Simulation summary

Within HSE06 at r2SCAN's lattice, substitutional B on the C site adjacent to substitutional B on the Si site in 3C-SiC (3C, q = 0, C_3v) is found to have a mean distance from B to 3 C neighbours (for the defect's B nearest to C) of 1.638 Å and a mean distance from B to 3 Si neighbours (for the defect's B nearest to Si) of 1.925 Å.